First-principles data

crystal, case, method, result
aqueous [Ba(C2H4O7P2)(H2O)4]²⁻, "distorted capped trigonal prismatic, singlet, ligand bound by 3 phosphoryl O, protonated at alcohol O; ligand, in any protonation state: 1-hydroxyethane-1,1-diphosphonate", ωB97M-V/SMD//B3LYP-D4 with no outer waters, HOMO level -8.934 eV; LUMO energy (may be a diffuse state) 0.403 eV; implicit-solvent free energy of solvation -1171.8 kJ mol⁻¹; dipole moment in the center-of-mass frame 38.21 D
water-solvated [ReO3(H2PO4)(H2O)2] complex, "distorted octahedral, singlet, ligand bound by 1 phosphoryl O, protonated at phosphoryl O ×2; ligand, in any protonation state: phosphate", ωB97M-V/SMD//B3LYP-D4 with no outer waters, HOMO level -11.224 eV; LUMO energy (may be a diffuse state) -0.631 eV; implicit-solvent free energy of solvation -155.8 kJ mol⁻¹; dipole magnitude 11.37 D
Au(C2H3N3)2⁺ (aq), "linear, singlet, ligand bound by 2 ring N, protonated at ring N ×2; ligand, in any protonation state: 1,2,4-triazole", ωB97M-V/SMD//B3LYP-D4 with no outer waters, HOMO level -10.103 eV; LUMO energy (may be a diffuse state) 1.041 eV; implicit-solvent free energy of solvation -241.5 kJ mol⁻¹; dipole moment in the center-of-mass frame 4.61 D
[TaO(C2O4)(OH)3]2- (solvent: water), "distorted octahedral, singlet, ligand bound by 2 carboxyl O; ligand, in any protonation state: oxalate", ωB97M-V/SMD//B3LYP-D4 with no outer waters, HOMO level -9.755 eV; LUMO energy (may be a diffuse state) 0.937 eV; implicit-solvent free energy of solvation -808.6 kJ mol⁻¹; dipole moment in the center-of-mass frame 8.21 D
[Mn(C2H5NO2)(OH)(H2O)4]²⁺ in aqueous solution, "octahedral, quintet, ligand bound by 1 carboxyl O, protonated at amine N; ligand, in any protonation state: glycinate", ωB97M-V/SMD//B3LYP-D4 with no outer waters, HOMO level -10.834 eV; LUMO energy (may be a diffuse state) -1.271 eV; implicit-solvent free energy of solvation -917.8 kJ mol⁻¹; dipole moment in the center-of-mass frame 19.30 D
water-solvated [Ba(C2O4)(H2O)8] complex, "tricapped trigonal prismatic, singlet, ligand bound by 1 carboxyl O; ligand, in any protonation state: oxalate", ωB97M-V/SMD//B3LYP-D4 with no outer waters, HOMO level -9.235 eV; LUMO energy (may be a diffuse state) 0.310 eV; implicit-solvent free energy of solvation -394.7 kJ mol⁻¹; dipole magnitude 35.82 D
[Ge(C9H6NO)(OH)5]2- (solvent: water), "octahedral, singlet, ligand bound by 1 phenolic O; ligand, in any protonation state: 8-hydroxyquinolinate", ωB97M-V/SMD//B3LYP-D4 with no outer waters, HOMO level -7.679 eV; LUMO energy (may be a diffuse state) 0.530 eV; implicit-solvent free energy of solvation -901.3 kJ mol⁻¹; dipole moment in the center-of-mass frame 18.35 D
[Sc(C10H12N2O8)(H2O)]⁻ anion in water, "distorted pentagonal bipyramidal, singlet, ligand bound by 2 amine N and 4 carboxyl O; ligand, in any protonation state: ethylenediaminetetraacetate", ωB97M-V/SMD//B3LYP-D4 with no outer waters, HOMO level -9.847 eV; LUMO energy (may be a diffuse state) 0.682 eV; implicit-solvent free energy of solvation -326.2 kJ mol⁻¹; dipole moment in the center-of-mass frame 7.97 D
[TiO(C9H6NO)(OH)3]2- (solvent: water), "distorted octahedral, singlet, ligand bound by 1 phenolic O and 1 ring N; ligand, in any protonation state: 8-hydroxyquinolinate", ωB97M-V/SMD//B3LYP-D4 with no outer waters, HOMO level -7.359 eV; LUMO energy (may be a diffuse state) 0.450 eV; implicit-solvent free energy of solvation -892.0 kJ mol⁻¹; dipole moment in the center-of-mass frame 22.94 D
[TaO(H2SiO4)(OH)3(H2O)]2- (solvent: water), "distorted octahedral, singlet, ligand bound by 1 O, protonated at O ×2; ligand, in any protonation state: silicate", ωB97M-V/SMD//B3LYP-D4 with no outer waters, HOMO level -9.551 eV; LUMO energy (may be a diffuse state) 0.785 eV; implicit-solvent free energy of solvation -864.3 kJ mol⁻¹; dipole moment in the center-of-mass frame 8.10 D
Fe(C2H7NO)(OH)(H2O)2⁺ (aq), "distorted trigonal bipyramidal, quintet, ligand bound by 1 alcohol OH and 1 amine N, protonated at coordinated alcohol O; ligand, in any protonation state: ethanolamine", ωB97M-V/SMD//B3LYP-D4 with no outer waters, HOMO level -8.475 eV; LUMO energy (may be a diffuse state) 0.586 eV; implicit-solvent free energy of solvation -319.1 kJ mol⁻¹; dipole moment in the center-of-mass frame 7.52 D
water-solvated [Ru(C2H6O7P2)(H2O)4] complex, "octahedral, singlet, ligand bound by 2 phosphoryl O, protonated at alcohol O and phosphoryl O ×2; ligand, in any protonation state: 1-hydroxyethane-1,1-diphosphonate", ωB97M-V/SMD//B3LYP-D4 with no outer waters, HOMO level -7.872 eV; LUMO energy (may be a diffuse state) 0.601 eV; implicit-solvent free energy of solvation -191.9 kJ mol⁻¹; dipole magnitude 12.32 D
Ge(C2H4O2)(OH)(H2O)⁺ (aq), "distorted trigonal pyramidal, singlet, ligand bound by 1 carboxyl O, protonated at carboxyl O; ligand, in any protonation state: acetate", ωB97M-V/SMD//B3LYP-D4 with no outer waters, HOMO level -10.196 eV; LUMO energy (may be a diffuse state) 0.633 eV; implicit-solvent free energy of solvation -271.1 kJ mol⁻¹; dipole moment in the center-of-mass frame 3.88 D